First-principles data

Ta5Nb [P-3m1], +1.5% uniaxial strain along [0001], other dimensions held | SevenNet-l3i5 (machine-learned potential) | ΔE vs. the undeformed cell 2.580 meV per atom | uniaxial stress σ (positive in tension) 2.958 GPa
BeMg2SeTe2 [Imm2, no. 44], (010)-plane biaxial strain: +2.4% | PET-OMat-S (machine-learned potential) | ΔE vs. the undeformed cell 7.507 meV per atom | average in-plane stress (tensile positive) 1.754 GPa
Ga3PAsSb [P3m1, no. 156], uniaxial [0001] strain of -2% | PET-MAD-S 1.6 (machine-learned potential) | ΔE vs. the undeformed cell 3.870 meV per atom | uniaxial stress σ (positive in tension) -2.546 GPa
PtPd2Au [P4/mmm], +3% biaxial strain in the (001) plane | HSE06 hybrid DFT (remark: doubtful) | ΔE vs. the undeformed cell 8.758 meV per atom
Be4Zn2Se5Te [P3m1, no. 156], (0001)-plane biaxial strain: +0.5% | PET-OMAD-S (machine-learned potential) | ΔE vs. the undeformed cell 0.451 meV per atom | average in-plane stress (tensile positive) 0.732 GPa
Sr2TaNO3 [Immm, no. 71], (001)-plane biaxial strain: +1.5% | N12 | ΔE vs. the undeformed cell 5.781 meV per atom | average in-plane stress (tensile positive) 4.455 GPa
Ruddlesden-Popper Ba2ZrO4 [I4/mmm, no. 139], under +1.5% shear between [001] and [100] | SevenNet-l3i5 (machine-learned potential) | ΔE vs. the undeformed cell 0.589 meV per atom | shear stress τ 0.716 GPa
NbW8 [I4/mmm, no. 139], (001)-plane biaxial strain: -3% | GFN1-xTB (tight binding) | ΔE vs. the undeformed cell 39.70 meV per atom | average in-plane stress (tensile positive) -12.52 GPa
CaBi2O6 [P-31m, no. 162], (10-10)-plane biaxial strain: -1% | DFT (PBEsol) | ΔE vs. the undeformed cell 1.448 meV per atom | average in-plane stress (tensile positive) -1.321 GPa
Ca3Ag4In2 [C2/m], +1.2% uniaxial strain along [100] | SevenNet-l3i5 (machine-learned potential) | ΔE vs. the undeformed cell 0.410 meV per atom | uniaxial stress σ (positive in tension) 0.434 GPa
In5GaP4Sb2 [Cm], +0.8% biaxial strain in the (001) plane | DFT (PBEsol) | ΔE vs. the undeformed cell 1.012 meV per atom | average in-plane stress (tensile positive) 0.760 GPa
ReWCr10 [P-1, no. 2], +3% equibiaxial strain in (001), other strain components zero | PET-OMat-S (machine-learned potential) | ΔE vs. the undeformed cell 35.23 meV per atom | average in-plane stress (tensile positive) 14.50 GPa
Pb6S2SeTe3 [C2/m], +0.75% biaxial strain in the (001) plane | WC | ΔE vs. the undeformed cell 0.696 meV per atom | average in-plane stress (tensile positive) 0.514 GPa
AlNbO4 [P21212], -1% biaxial strain in the (100) plane | SevenNet-l3i5 (machine-learned potential) | ΔE vs. the undeformed cell 1.982 meV per atom | average in-plane stress (tensile positive) -3.022 GPa
Ca2MnBiO6 [C2/m, no. 12], uniaxial [010] strain of -2.4% | MACE-MPA-0 (machine-learned potential) | ΔE vs. the undeformed cell 4.217 meV per atom | uniaxial stress σ (positive in tension) -4.311 GPa
keatite (silica), -4.5% uniaxial deformation along [110], cell otherwise fixed | PET-OMat-S (machine-learned potential) | ΔE vs. the undeformed cell 13.15 meV per atom | uniaxial stress σ (positive in tension) -6.152 GPa
TaP [I41md], +0.8% uniaxial strain along [110] | DFT-LDA | ΔE vs. the undeformed cell 1.286 meV per atom | uniaxial stress σ (positive in tension) 3.515 GPa
Ag4Au4Al [Cm], -2% biaxial strain in the (001) plane | EAM (force field) | ΔE vs. the undeformed cell 4.283 meV per atom | average in-plane stress (tensile positive) -2.147 GPa
Ba2YZrO6 [C2/m, no. 12], (010)-plane biaxial strain: +1.5% | MACE-MPA-0 (machine-learned potential) | ΔE vs. the undeformed cell 4.150 meV per atom | average in-plane stress (tensile positive) 2.650 GPa
GaBPAs [R3m, no. 160], (0001)-plane biaxial strain: +2.4% | r2SCAN meta-GGA | ΔE vs. the undeformed cell 13.94 meV per atom | average in-plane stress (tensile positive) 5.304 GPa
TaTiAl10 [R-3, no. 148], (11-20)-plane biaxial strain: -0.5% | MACE-MPA-0 (machine-learned potential) | ΔE vs. the undeformed cell 0.566 meV per atom | average in-plane stress (tensile positive) -1.168 GPa
CaNi3Si2 [P6/mmm], +2% biaxial strain in the (10-10) plane | PET-OMat-S (machine-learned potential) | ΔE vs. the undeformed cell 8.322 meV per atom | average in-plane stress (tensile positive) 4.603 GPa
Ba2CuAuAs2 [C2/m, no. 12], under +1.5% shear between [010] and [100] | MACE-MPA-0 (machine-learned potential) | ΔE vs. the undeformed cell 0.577 meV per atom | shear stress τ 0.457 GPa
NbMoIr6 [P-6m2], +0.8% uniaxial strain along [1-100] | r2SCAN meta-GGA | ΔE vs. the undeformed cell 1.489 meV per atom | uniaxial stress σ (positive in tension) 4.180 GPa
palladium (Pd), (111)-plane biaxial strain: +0.75% | GFN1-xTB (tight binding) | ΔE vs. the undeformed cell 0.523 meV per atom | average in-plane stress (tensile positive) 0.760 GPa
ZnRhSi2 [P4/nmm, no. 129], uniaxial [010] strain of +4.5% | PET-OMAD-S (machine-learned potential) | ΔE vs. the undeformed cell 1.732 meV per atom | uniaxial stress σ (positive in tension) 1.967 GPa
Cs3AuGe4 [Pmmn, no. 59], uniaxial [010] strain of -0.5% | DFT (PBEsol) | ΔE vs. the undeformed cell 0.066 meV per atom | uniaxial stress σ (positive in tension) -0.108 GPa
Li4OBr2 [I4/mmm], -1% biaxial strain in the (110) plane | AM05 | ΔE vs. the undeformed cell 0.721 meV per atom | average in-plane stress (tensile positive) -0.834 GPa
Pb4SbAsBr2 [I-4m2], +3% biaxial strain in the (001) plane | PET-OMAD-S (machine-learned potential) | ΔE vs. the undeformed cell 15.32 meV per atom | average in-plane stress (tensile positive) 2.449 GPa
CaNiF6 [R-3, no. 148], (11-20)-plane biaxial strain: +3.6% | MACE-MPA-0 (machine-learned potential) | ΔE vs. the undeformed cell 5.109 meV per atom | average in-plane stress (tensile positive) 1.536 GPa
Ag4Mg5Tl [P4/mmm, no. 123], +4.5% equibiaxial strain in (001), other strain components zero | PET-OMat-S (machine-learned potential) | ΔE vs. the undeformed cell 26.32 meV per atom | average in-plane stress (tensile positive) 4.271 GPa
lead telluride (PbTe) [P63/mmc, no. 194], uniaxial [0001] strain of -2% | WC | ΔE vs. the undeformed cell 1.791 meV per atom | uniaxial stress σ (positive in tension) -0.819 GPa